{"compound": "amorphous SiO₂ surface with Si-CH₃ species at an areal density of 4.1 nm⁻²", "system": "N atom (in a molecule with no bond to the surface; bonded to 2 N) of intact adsorbed benzotriazole, coverage 0.69 per nm²", "method": "HSE06 ΔSCF on r2SCAN+rVV10 geometries", "remark": "its lab check passed, but had no case like this; one small patch, and a learned potential made the glass", "EB(N 1s) (adsorbate-free surface E_vac = 0, calibrated to one experimental line) [eV]": 405.01}
{"compound": "Co/Ru(0001) (single adatom)", "method": "r2SCAN+rVV10", "remark": "this method missed its lab check on barriers", "hopping barrier along the easiest diffusion direction [eV]": 0.190}
{"compound": "Cu/Cu(111), single adatom at an A-type step with alternating Cu and Al edge atoms", "method": "transition-state theory on RPBE with r2SCAN+rVV10's prefactor", "remark": "the same calculation in r2SCAN+rVV10 missed its lab check on barriers; the added element's arrangement is assumed; the prefactor is assumed, and may be tenfold off", "interlayer mass-transport rate per path, exchange mechanism, downward, at 25 °C [s⁻¹]": 1.6e+08, "interlayer mass-transport rate per path, exchange mechanism, downward, at 100 °C [s⁻¹]": 1.1e+09, "interlayer mass-transport rate per path, exchange mechanism, downward, at 250 °C [s⁻¹]": 9.3e+09, "interlayer mass-transport rate per path, exchange mechanism, downward, at 400 °C [s⁻¹]": 3.1e+10}
{"compound": "CaIr₃Si₇", "space_group": "#167", "system": "r2SCAN structure", "method": "r2SCAN + Boltzmann transport with a constant mean free path", "remark": "this method missed its lab check", "ordinary low-field Hall coefficient RH for B ∥ a at 295 K (negative for electrons) [×10⁻¹⁰ m³/C]": 3.08, "low-field ordinary Hall coeff. (295 K, B ∥ c, n-type negative) [×10⁻¹⁰ m³/C]": 8.06, "ordinary RH at 295 K (low-field limit, directional average, negative if electron-like) [×10⁻¹⁰ m³/C]": 4.74}
{"compound": "a-SiN:H with 20 at.% H (Si₄₄N₆₂H₂₆ model)", "system": "reaction Si-H + NH3 → Si-NH2 + H2 of one molecule with one Si-H bond, at one 1.48 Å bond picked as typical, with the attacked Si bonded to H at 1.48, N at 1.73, N at 1.74 and N at 1.81 Å, and the leaving H to 1 Si", "method": "r2SCAN+rVV10", "remark": "not checked against measurements; the glass is a bond-switching model; includes a lasting rearrangement of the glass", "energy of the unreacted molecule adjacent to the bond vs. the isolated molecule and guest-free glass [eV]": -0.23}
{"compound": "an isolated pair of neutral Rb atoms", "system": "lowest electronic state found, classical scattering by the repulsive part of the potential, Rb striking Rb at rest, by laboratory energy", "method": "scalar-relativistic r2SCAN", "remark": "not checked against measurements", "stopping cross section due to elastic nuclear collisions at 200 eV [eV Å²]": 538, "stopping cross section due to elastic nuclear collisions at 600 eV [eV Å²]": 926, "stopping cross section due to elastic nuclear collisions at 2000 eV [eV Å²]": 1550, "stopping cross section due to elastic nuclear collisions at 6000 eV [eV Å²]": 2440}
{"compound": "4H-SiC", "system": "C-O pair (C_Si–O_C), in its lowest form at each charge", "method": "DD-r2SCAN", "remark": "not checked against measurements", "P_min (q = 0), lowest principal value of the elastic dipole tensor Pij (P > 0 for expansion) [eV]": -20.2, "intermediate eigenvalue of the elastic dipole tensor in charge state 0 (positive for lattice expansion) [eV]": -19.0, "P1 in the 0 charge state (elastic dipole principal values ordered P1 ≥ P2 ≥ P3, positive for dilatation of the crystal) [eV]": 5.1}
{"compound": "H/Si(110) at a coverage of one H on every top-layer Si atom", "system": "etch step (*Si)(*SiH)2SiH + CF2(g) → (*Si)(*SiH)SiH-CF2-*SiH (CF2 inserting into the Si-Si chain bond), 1.25 nm² cell", "method": "HSE06-D3(BJ)//r2SCAN+rVV10 with a ωB97M-V cluster correction", "remark": "not checked against measurements", "E_ads of the reactant (negative if bound) [eV]": -0.13, "reaction energy ΔEr (product relative to isolated reactants) [eV]": -1.46}
{"compound": "gaseous triisopropylaluminium (Al(iPr)3)", "system": "Al atom (bonded to 3 C), isolated molecule", "method": "HSE06 ΔSCF on r2SCAN+rVV10 geometries", "remark": "its lab check passed, but lacked some of these elements; its calibration, in a metal, may not carry over", "Al 2p3/2 core-electron binding energy (CEBE) relative to vacuum after calibration to a single measured line [eV]": 78.64}
{"compound": "amorphous phase of In-Ga-Zn-O with 1:3:2 cation stoichiometry", "system": "O atom (bonded to 1 Ga and 2 Zn at 1.80 to 1.97 Å), defect-free, quenched sample 2", "method": "r2SCAN with semicore states", "remark": "such values missed their lab check; a learned potential made the glass; the sign means little, as η is near 1", "C_Q(¹⁷O) [MHz]": -4.24}
{"compound": "thermal atomic layer deposition of Rh on the (111) face of rhodium from (η5-cyclopentadienyl)bis(η2-ethene)rhodium and then N₂H₄", "system": "doses: 10 Pa for 2 s then 100 Pa for 10 s, with 5 s purges", "method": "a mean-field microkinetic model on rev-vdW-DF2 (worse than guessing on published processes)", "remark": "this model missed its lab check; the model has no sink for the precursor's carbon, so any that stays limits growth; no growth of Rh, with solid C favoured; that may be false, as this functional puts deposition too far uphill", "net growth per cycle of rhodium at a deposition temperature of 100 °C [atoms/nm²]": 0.00, "net growth per cycle of rhodium at a deposition temperature of 200 °C [atoms/nm²]": 0.00}
{"compound": "Cl_O in a-InGaZnO₄ (cooling rate 3 K/ps)", "method": "HSE06 (relaxed in HSE06)", "remark": "a learned potential made the glass; not checked against measurements; some of its traps are shallow in r2SCAN, and may ionise in a larger cell", "site-to-site standard deviation of the +1/-1 thermodynamic transition level [eV]": 0.11}
{"compound": "gas-phase ion-pair formation e⁻ + Si(NMe2)(OMe)3 → Si(OMe)3⁺ + NMe2⁻ + e⁻", "method": "PBE0-D3(BJ)//ωB97X-D3(BJ)", "remark": "not checked against measurements", "Eth (thermochemical, 0 K) [eV]": 9.93}
{"compound": "decomposition of surface-bound HCOO to surface-bound HCO and oxygen adatom on Ir(211)", "method": "optB88-vdW//rev-vdW-DF2", "remark": "not checked against measurements", "reaction energy with each species adsorbed separately [eV]": 0.03}
{"compound": "amorphous phase of In-Ga-Zn-O with 1:1:2 cation stoichiometry", "system": "Zn atom (neighbours O at 1.84, 1.85 and 2.06 Å; nearest metal In at 2.81 Å; 1.91 Å from the defect) at an O vacancy (charge +1; the missing O was bonded to 3 In and 1 Zn; nearest metals Zn at 1.9 Å, In at 2.1 Å, In at 2.4 Å, In at 2.7 Å and Zn at 3.6 Å)", "method": "HSE06 on r2SCAN geometries", "remark": "not checked against measurements; a learned potential made the glass; it may ionize in a larger cell; the isotropic part lacks core polarization; this form is never the stable one in HSE06", "A_iso(⁶⁷Zn) [MHz]": 35.1, "principal ⁶⁷Zn HFCC (smallest in magnitude) [MHz]": 26.1, "⁶⁷Zn hyperfine tensor eigenvalue of second-largest magnitude [MHz]": 33.5, "largest-magnitude principal value of the ⁶⁷Zn hyperfine tensor [MHz]": 45.6}
{"compound": "the gas-phase ligand exchange YCl3 + Al(CH3)3 → Y(CH3)Cl2 + Al(CH3)2Cl", "method": "collision-limit rate theory on PBE0-D3(BJ)//ωB97X-D3(BJ)", "remark": "not checked against measurements; no saddle was found, and the real rate may be far lower; the pair may be trapped as a complex", "upper bound on log10 k_HPL at 100 °C (k in cm³/molecule/s)": -16.9, "upper bound on log10 k_HPL at 200 °C (k in cm³/molecule/s)": -14.9, "upper bound on log10 k_HPL at 300 °C (k in cm³/molecule/s)": -13.7, "upper bound on log10 k_HPL at 400 °C (k in cm³/molecule/s)": -12.7}
{"compound": "gas-phase reaction TiCp(OMe)3 → Ti(OMe)3 + Cp", "method": "ωB97M(2)//PBE0-D3(BJ)", "remark": "not checked against measurements", "enthalpy of bond dissociation at 298 K [kJ/mol]": 310.7}
{"compound": "dissociative attachment process e + CoClBr → Cl + CoBr⁻ in the gas phase", "method": "CCSD(T)//ωB97X-D3(BJ)", "remark": "not checked against measurements; a ground state's spin is unsure", "Eth (thermochemical, 0 K) [eV]": 2.77}
{"compound": "TiSi₂", "space_group": "#70", "system": "Ti randomly substituted for Si, 6.2 per 100 lattice sites, or 9% of the Si sites", "method": "LDA on PBEsol geometries", "density of states at the Fermi level [states/(eV atom)]": 0.53}
{"compound": "amorphous In-Ga-Zn oxide (In:Ga:Zn = 3:1:2)", "system": "O atom (bonded to 1 Ga and 3 Zn; 3.40 Å from the defect) at interstitial H (charge +1; as a hydroxyl; nearest metals Zn at 2.4 Å, In at 2.7 Å, In at 2.7 Å, In at 2.7 Å and Ga at 3.4 Å)", "method": "DFT (r2SCAN)", "remark": "not checked against measurements; a learned potential made the glass; without the cell's charged background, about 0.2 eV higher per unit of positive charge; with the core hole its sign may differ", "O 1s binding energy shift in the initial-state approximation, relative to the O mean in the pristine film [eV]": 0.56, "defect-induced initial-state shift in the O 1s binding energy of the same atom [eV]": 0.03}
{"compound": "β-Si₃N₄ (0001) with surface densities of 6.0 nm⁻² for NH₂ and 6.0 nm⁻² for NH", "system": "surface N atom (bonded to 2 Si, and to Al of the adsorbate; 1.4 Å below the adsorbate-free surface's top heavy atom) beside the adsorbed product of the step N-AlMe(OiPr)* + NH3 → N-Al(NH2)(OiPr)* + CH4 (earlier: AlMe2(OiPr) monomer binds at N-H and loses Me as CH4), coverage 0.67 per nm²", "method": "r2SCAN+rVV10", "remark": "the product may have lower forms", "bonded N–Si distance [angstrom]": 1.70, "N–Al bond length to the adsorbate [angstrom]": 1.87}
{"compound": "amorphous carbon-doped silicon oxide (SiCOH) with a methyl/Si molar ratio of two thirds (represented by Si₂₇C₁₈O₄₅H₅₄)", "system": "reaction Si-O + H2S → Si-SH + H-O of one molecule with one Si-O bond, at one 1.63 Å bond picked for a low transition state, with the attacked Si bonded to 3 O and 1 C, and the leaving O to 2 Si at an angle of 140° to the bond", "method": "r2SCAN on r2SCAN+rVV10 geometries", "remark": "the same calculation in r2SCAN+rVV10 missed its lab check on reaction energies; the glass is a bond-switching model", "reaction energy ΔE referenced to the isolated molecule and the bare glass, negative if favorable [eV]": 0.44}
{"compound": "m-Hf₀.₅Zr₀.₅O₂ (110) slab in vacuum (P21/c, 8 cation layers)", "system": "Hf and Zr in alternate planes, with 1 H2O taken up on each face per 38 Å² cell", "method": "one-shot HSE06 on r2SCAN+rVV10 orbitals and geometries", "remark": "not checked against measurements; sensitive to the arrangement of H; the k-mesh can miss a band edge", "electron affinity (EA) from the bulk conduction band minimum, higher-vacuum-level face [eV]": 2.17, "electron affinity E_vac − EC (bulk EC, lower of the two faces' vacuum levels) [eV]": 2.07}
{"compound": "gas-phase reaction B(NEtMe)3 + H2O → B(NEtMe)2(OH) + HNEtMe", "method": "transition-state theory on ωB97M(2)//PBE0-D3(BJ)", "remark": "not checked against measurements; the barrier from the reactants' complex may be much higher", "decadic logarithm of the rate per molecule (s⁻¹) at T = 200 °C with 100 Pa of the co-reactant": -9.2, "decadic logarithm of the rate per molecule (s⁻¹) at T = 300 °C with 100 Pa of the co-reactant": -7.1, "decadic logarithm of the rate per molecule (s⁻¹) at T = 400 °C with 100 Pa of the co-reactant": -5.7}